Calculated properties

Crystal	System	Method	Remark	Diffusion barrier of the Cl interstitial or interstitialcy along [-101] [eV]	Diffusion barrier of the Cl interstitial or interstitialcy along [1-21] [eV]
Cl diffusion along the coherent interface of Ir(111) with Ru(0001)	matched at 1:1 surface cells, rotated by 0°, Ru strained by 0.5% and 0.5%	RPBE	the same calculation in r2SCAN missed its lab check; an idealized interface; the defect probably lies lower away from the interface	1.02	1.02